Simulation summary

With rev-vdW-DF2, we obtain for a (100)-oriented surface of B2CIr2La (space group I4/mmm) (film 7.7 angstroms in thickness) a density of states within about 0.2 eV of the Fermi level of 0.463 states/eV per atom.

Calculations on CNbTa (space group P3m1) with MS-B86bl yield a density of states within about 0.2 eV of the Fermi level of 0.269 states/eV per atom.

Calculations on a (110)-oriented surface of CaHf2N4Sc (space group Imma) (film 11.4 angstroms in thickness) with r²SCAN+D3(BJ)-ATM yield a density of states within about 0.2 eV of the Fermi level of 0.117 states/eV per atom.

With HSE06, we obtain for the (101) surface of Zr4AlAs (space group P4/mcc) (8.4 Å film) a density of states within about 0.2 eV of the Fermi level of 0.578 states/eV per atom.